r2SCAN meta-GGA run on pyrochlore Lu2Ru2O7, interstitial potassium (K(i)) finished: Δμ_tot of the cell upon incorporation of a single K atom = 4.98 Bohr magnetons